First-principles data

Formula	Space group	System	Functional	Mean N–Ga distance over 3 neighbors of the defect N atom in a 64-site cell with one k-point [Å]	Defect bond length d_Mg-N from a single-k-point calculation in the 64-site supercell [Å]
zinc-blende GaAs	F-43m	Mg on Ga's site next to N on As's site, charge -1, C3v symmetry	HSE06 at r2SCAN's lattice	2.020	2.123